Calculated properties

## Ta3NbIr5 (Imm2)
DFT (PBEsol) results
formation energy from the elements: -0.55 eV/atom

## ordered Sc2Te1.75Se1.25 (Pm)
PET-MAD-S 1.6 (machine-learned potential) results
formation energy from the elements: -1.51 eV/atom

## Rb2Pt3Se4 (Fmmm)
HSE06 hybrid DFT results
remark: doubtful: it includes the strain energy of another functional's geometry
formation energy from the elements: -0.87 eV/atom

## Al6AsP5 (R3)
WC results
formation energy from the elements: -0.58 eV/atom

## Ta8Au (I4/mmm)
PET-OMAD-S (machine-learned potential) results
formation energy from the elements: -0.03 eV/atom

## Sc2Au2Zn3 (C2/m)
mBEEF results
remark: doubtful: it includes the strain energy of another functional's geometry
formation energy from the elements: -0.65 eV/atom

## Zr4Zn3Al (P4/mmm)
r2SCAN meta-GGA results
formation energy from the elements: -0.34 eV/atom

## H4AlInCl10 (P1)
MACE-MPA-0+D3(BJ) (machine-learned potential) results
formation energy from the elements: -1.08 eV/atom

## Tl2PtCl4Br2 (I4/mmm)
PET-MAD-S 1.6 (machine-learned potential) results
formation energy from the elements: -0.96 eV/atom

## Zr5Al (P-62m)
DFT (PBEsol) results
formation energy from the elements: -0.14 eV/atom

## Ti2MoGe2Si4 (C222)
r2SCAN meta-GGA results
formation energy from the elements: -0.42 eV/atom

## ordered Na0.75Li0.25CaTlSn (P-43m)
optB88-vdW results
remark: doubtful: it includes the strain energy of another functional's geometry
formation energy from the elements: -0.44 eV/atom

## TaMo7W (Imm2)
SevenNet-0 (machine-learned potential) results
formation energy from the elements: -0.09 eV/atom

## Cs2PdTeSe (Pmc21)
r2SCAN meta-GGA results
formation energy from the elements: -1.01 eV/atom

## calcium titanate-type MgAl2O4
DFT (PBEsol) results
formation energy from the elements: -3.01 eV/atom
experiment: MgAl2O4 (spinel, Fd-3m): formation enthalpy -2300.3 kJ/mol (298 K, assessed for consistency with phase equilibria)

## Ti3NbMn4 (Pmmm)
r2SCAN meta-GGA results
remark: doubtful: it includes the strain energy of another functional's geometry
formation energy from the elements: -0.05 eV/atom

## ordered BAl0.5In2.5Sb2As2 (Imm2)
DFT (PBEsol) results
formation energy from the elements: 0.10 eV/atom

## Sn2PtSe4S2 (C2/m)
rev-vdW-DF2 results
formation energy from the elements: -0.40 eV/atom

## Cd2ZnS2Te (Imm2)
PET-MAD-S 1.6 (machine-learned potential) results
formation energy from the elements: -0.74 eV/atom

## Sr3Zn3Si2Ge (R32)
HSE06 hybrid DFT results
formation energy from the elements: -0.46 eV/atom

## TaNb6Ru7 (C2/m)
BEEF-vdW results
remark: doubtful: it includes the strain energy of another functional's geometry
formation energy from the elements: -0.30 eV/atom

## Zn3Cd5SeTe7 (Pmm2)
r2SCAN meta-GGA results
formation energy from the elements: -0.57 eV/atom

## Zn7S3Te2Se2 (Imm2)
vdW-DF3-opt2 results
remark: doubtful: it includes the strain energy of another functional's geometry
formation energy from the elements: -0.65 eV/atom

## Fe2Bi3SbF16 (Cm)
HSE06 hybrid DFT results
formation energy from the elements: -2.46 eV/atom

## BiSbSe2Te (R3m), 2D sheet, 1-layer-thick film
r²SCAN+D4 results
remark: doubtful: it includes the strain energy of another functional's geometry
formation energy from the elements: -0.22 eV/atom

## AgCu3 (R-3m)
BEEF-vdW results
remark: doubtful: it includes the strain energy of another functional's geometry
formation energy from the elements: 0.11 eV/atom

## LaAg5F8 (I-4m2)
DFT (PBEsol) results
formation energy from the elements: -1.77 eV/atom

## ordered Hf0.5Zr0.25Ti0.25S2 (Pm), 2D sheet, 1-layer-thick film
vdW-DF2 results
remark: doubtful: it includes the strain energy of another functional's geometry
formation energy from the elements: -1.67 eV/atom

## LiCa5Zn5Sn (Imm2)
AM05 results
formation energy from the elements: -0.17 eV/atom

## SrIrIn2 (Cmcm)
DFT-LDA results
remark: doubtful: it includes the strain energy of another functional's geometry
formation energy from the elements: -0.44 eV/atom

## MoCoNi2 (Cmcm)
DFT (PBEsol) results
formation energy from the elements: -0.08 eV/atom

## AuCu2SiS4 (I-42m)
MACE-MPA-0 (machine-learned potential) results
formation energy from the elements: -0.33 eV/atom